DFT results

Sc2SiSe in Cmcm
functional: r2SCAN
modulus of rigidity: 63 GPa
modulus of elasticity in tension: 153 GPa